DFT results

the aqueous cleavage of the Si-O bond of Si(OH)3-OH by OH⁻ with N(CH3)4⁺, 3 further explicit waters, etchant at 1 mol/L, its parts already together, associative path by ωB97M-V/SMD//B3LYP-D4 (remark: this method missed its lab check) -> largest free energy barrier at 25 °C measured from the reactants or any preceding minimum 49.7 kJ mol⁻¹, log10(k_Eyring/s⁻¹) per bond at 25 °C with 1 mol/L pre-associated etchant 4.1
α-cristobalite SiO2(101) with 4.9 single silanols per nm², reaction O-SiMe2Cl* + NH3 → O-SiMe2(NH2)* + HCl (co-reactant's ligand exchange; following O-H* + SiMe2Cl2 → O-SiMe2Cl* + HCl; the grafted Si is bonded to one O of the surface), 1.63 nm² cell by rev-vdW-DF2//r2SCAN+rVV10 (remark: not checked against measurements) -> reactant Ead (negative for exothermic adsorption) -0.67 eV, ΔE from infinitely separated reactants to infinitely separated products 0.34 eV, reaction energy at the best site found, after byproduct desorption and relative to the separated reactants 0.25 eV, reaction energy from isolated reactants to adsorbed products (before desorption) -0.18 eV, desorption energy of the gas-phase product 0.52 eV
PF3 adsorbed on Rh(111) with an P precoverage of 6.0 nm⁻², in-plane cell area 1.01 nm² by rev-vdW-DF2 (remark: this method missed its lab check on clean surfaces) -> chemisorption or physisorption energy (negative if bound) -1.62 eV, weakening of adsorption relative to the clean surface (positive if weaker) 0.19 eV
single O vacancy in the near-interface region of an amorphous SiO2/(010)-oriented β-Ga2O3 structure, 3.7 Å into the β-Ga2O3 from interface 1, at a site bonded to 3 Ga, Fermi level at the VBM of β-Ga2O3, against O2 molecules by HISS (remark: one site in one model; not checked against measurements) -> E_form(q = +2) -2.67 eV, E_form(q = +1) 1.45 eV, E_form(q = 0) 5.04 eV
germanium monotelluride (R3m), polar rhombohedral structure, [10-11] uniaxial tension, remaining stresses fully relaxed by r²SCAN -> σ_true (tension, ε = 1%) 0.29 GPa, σ_true (tension, ε = 2.5%) 0.66 GPa, σ_true (tension, ε = 5%) 1.05 GPa, σ_true (tension, ε = 7.5%) 1.30 GPa, σ_true (tension, ε = 10%) 1.51 GPa, σ_true (tension, ε = 12.5%) 1.63 GPa
Zr(C2H5)Br3(ads) → Zr(C2H4)Br3(ads) + H(ads) on Al-terminated D023-ZrAl3(110) by r2SCAN+rVV10//rev-vdW-DF2 (remark: this method puts whole depositions too far uphill) -> surface reaction energy ΔE, each adsorbate in its own cell -0.04 eV
amorphous In-Ga-Zn oxide (In:Ga:Zn = 3:1:1), Ga atom (bonded to 5 O; 2.97 Å from the defect) at interstitial H (charge -1; as a hydroxyl; nearest metals Zn at 2.6 Å, In at 2.9 Å, In at 2.9 Å, Ga at 3.0 Å and In at 3.1 Å) by r²SCAN (remark: such values missed their lab check; a learned potential made the glass; it may ionize in a larger cell; metals trap two of the electrons, and in HSE06 such forms are almost never as stable as charge +1) -> ⁷¹Ga C_Q 15.0 MHz, electric field gradient asymmetry parameter 0.45
gaseous CdC13H31NP2Se2 in the saturated vapor over solid Cd2(C12H28NP2Se2)2(Me)2 (C12H28NP2Se2 has SMILES CC(C)P(=[Se])(N=P([Se-])(C(C)C)C(C)C)C(C)C), molecular crystal, space group P-1, 1 formula unit per primitive cell by rev-vdW-DF2 (remark: this method missed its lab check on differences between like compounds; melting and decomposition are ignored; this method overstates metal-organics' vapor pressures, on average over tenfold; this functional's sublimation energies depend on the pseudopotentials) -> vapor mole fraction yi at P_sat = 1 Torr 1
interstitial Y in amorphous Ru46W28N26, largest interstitial voids as initial sites, relaxed, arithmetic mean over sites by RPBE on r2SCAN geometries (remark: the same calculation in r2SCAN missed its lab check; a learned potential made the glass; the glass settled further at some sites; single hops understate the barrier to diffusion) -> min Em (single hop) 1.45 eV
anatase (titania), defect pair of an interstitial hydrogen atom and titanium-site magnesium, charge 0, spin 1/2, about Cs symmetry, nucleus: H with 1 O at 0.97 Å, part of the defect, 4.58 Å from the atom with the most spin by DD-PBE0 on HSE06 geometries (remark: this charge is never the stable one) -> A_iso(¹H) -0.01 MHz, T(¹H) (A∥ = A_iso + 2T) 0.70 MHz, N↑ − N↓ in the atom's Voronoi cell 0.000 electrons
S on Cu sites at the Σ9 (221)[1-10] STGB in fcc Cu, coverage of 1 S per 0.39 nm² of grain boundary, strained in tension perpendicular to the boundary at 0 K without Poisson contraction, 80-site bicrystal supercell with a smallest lateral dimension of 5.1 Å and boundaries separated by 12 Å by RPBE (remark: not checked against measurements; less sure, as a step didn't converge; the boundary with S gave way in part first, so it may depend much on the loading steps) -> ideal tensile strength change vs. pristine GB -22.5 %
transition-state structure for F diffusing into NiAl(100) (Al termination), 10.6 fluorine atoms per square nanometre adsorbed (7 per cell), the most weakly bound one between its most stable site up to 2.15 Å deep and its most stable site 2.15 to 4.3 Å deep, the others staying on the surface by rev-vdW-DF2 (remark: run without spin, though it may be magnetic) -> z(F) − z(top atoms of clean surface) -3.62 angstrom, shortest F–Al distance 1.82 angstrom, shortest F–Ni distance 2.04 angstrom, distance between F and its nearest F neighbour in the adsorbed layer 5.60 angstrom, QTAIM charge of F -0.98 e
polar orthorhombic (Pca21) HfO2 with Sc on 12.5% of the cation sites and compensating vacancies on 3.12% of the O sites, (001) film at -2% biaxial strain, one quasi-random Hf28Sc4O62 cell, uniform polarization reversal through the tetragonal structure by HSE06 on r2SCAN+rVV10 geometries (remark: the tetragonal structure is distorted) -> calculated E_gap (at the transition state) 5.77 eV
a single Ru adatom at a close-packed step of Au(100) by transition-state theory on RPBE with r2SCAN+rVV10's prefactor (remark: the same calculation in r2SCAN+rVV10 missed its lab check on barriers; the adatom is metastable, as it's lower once it enters or rearranges the surface) -> interlayer mass-transport rate per path, hopping mechanism, downward, at 25 °C 1.3e-08 s⁻¹, interlayer mass-transport rate per path, hopping mechanism, downward, at 100 °C 0.00017 s⁻¹, interlayer mass-transport rate per path, hopping mechanism, downward, at 250 °C 8.8 s⁻¹, interlayer mass-transport rate per path, hopping mechanism, downward, at 400 °C 3600 s⁻¹
Sc-substituted RhAl(110) (one Al replaced in the terminating Al/Rh plane) by BEEF-vdW on rescaled rev-vdW-DF2 geometries (remark: the same calculation in rev-vdW-DF2 missed its lab check on pure metals) -> Sc_Al defect formation energy with chemical potentials from solid Sc and solid Al -0.33 eV, seg. energy (ref. like site at depth 4.3 Å, negative favors this site) -0.45 eV
monoclinic hafnium dioxide, defect pair of a native oxygen interstitial and hafnium-site tin, charge +1, spin 1/2, about C1 symmetry, nucleus: O with 3 Hf at 2.03 to 2.11 Å, 4.65 Å from the atom with the most spin by r2SCAN on HSE06 geometries -> ¹⁷O quadrupole coupling constant -0.64 MHz, N↑ − N↓ in the atom's Voronoi cell 0.021 electrons